First-principles data

* Fe5Pt4Ni (space group Pmmm): r²SCAN electronic DOS in a window of about ±0.2 eV centered on the Fermi energy 0.584 states/eV per atom, spin polarisation in the vicinity of the Fermi level -47.61 %, maximum atom-resolved spin moment 3.169 μB
* Mg4HgTe5 (space group R-3m), at 2 GPa: GGA-PBEsol electronic DOS in a window of about ±0.2 eV centered on the Fermi energy 0.226 states/eV per atom
* AgCu (space group P4/mmm), -2.25% uniaxial strain along [110]: HSE electronic DOS in a window of about ±0.2 eV centered on the Fermi energy 0.227 states/eV per atom, average Fermi velocity 14.76 10⁵ m/s
* hexagonal niobium disilicide, +3% biaxial strain in the (10-10) plane: GGA-PBEsol electronic DOS in a window of about ±0.2 eV centered on the Fermi energy 0.427 states/eV per atom, ΔE vs. the undeformed cell 35.10 meV atom⁻¹, direction-averaged in-plane stress σip (positive for tension) 12.45 GPa
* neptunium (space group P4/nmm): SOGGA11 electronic DOS in a window of about ±0.2 eV centered on the Fermi energy 1.861 states/eV per atom
* TaAgGa2 (space group P4/mmm), on the lattice of TaCuGa2: TM electronic DOS in a window of about ±0.2 eV centered on the Fermi energy 0.228 states/eV per atom, average Fermi velocity 7.579 10⁵ m/s
* CaAgO2 (space group P4/mmm): GGA-PBEsol electronic DOS in a window of about ±0.2 eV centered on the Fermi energy 0.320 states/eV per atom, average Fermi velocity 5.779 10⁵ m/s
* bismuth oxytelluride (space group I4/mmm): DFT-LDA electronic DOS in a window of about ±0.2 eV centered on the Fermi energy 0.056 states/eV per atom
* VSiCSn (space group Pmm2): GGA-PBEsol electronic DOS in a window of about ±0.2 eV centered on the Fermi energy 0.761 states/eV per atom, spin polarisation in the vicinity of the Fermi level 61.92 %, maximum atom-resolved spin moment 2.109 μB
* UIrSb (space group F-43m): DFT-LDA electronic DOS in a window of about ±0.2 eV centered on the Fermi energy 2.248 states/eV per atom, average Fermi velocity 0.683 10⁵ m/s, spin polarisation in the vicinity of the Fermi level 79.45 %, maximum atom-resolved spin moment 1.871 μB
* Ni7Au2 (space group P-31m): PBEsol+SOC electronic DOS in a window of about ±0.2 eV centered on the Fermi energy 1.703 states/eV per atom, maximum atom-resolved spin moment 0.600 μB, maximum absolute local orbital moment 0.053 μB
* Zr6CBi (space group R-3), on the lattice of Zr6CSb: DFT-LDA electronic DOS in a window of about ±0.2 eV centered on the Fermi energy 0.780 states/eV per atom